First-principles data

fergusonite LuNbO4 in C2/c was studied in HISS (remark: doubtful), where its electron band mass equals 1.39 m_0.